crystal; case; functional; remark; result
amorphous In-Ga-Zn oxide (In:Ga:Zn = 2:3:1); 102 O atoms, defect-free, quenched sample 3; LAK on r²SCAN geometries; "such values missed their lab check; a learned potential made the glass"; "all-site mean magnitude of C_Q (e²qQ/h) for ¹⁷O 3.68 MHz; average absolute ¹⁷O NQCC (C_Q) across the 62 sites bonded to 3 metal cations 4.46 MHz; average absolute ¹⁷O NQCC (C_Q) across the 39 sites bonded to 4 metal cations 2.48 MHz"
amorphous oxide of In and Ga in the atomic ratio 2:1; "In atom (bonded to 5 O; 3.88 Å from the defect) at an O vacancy (charge +2; the missing O was bonded to 2 In and 1 Ga; nearest metals Ga at 2.0 Å, In at 2.0 Å, In at 2.5 Å, In at 3.4 Å and In at 3.4 Å)"; LAK on r²SCAN geometries; "such values missed their lab check, which had only other elements; a learned potential made the glass"; ¹¹⁵In C_Q 322 MHz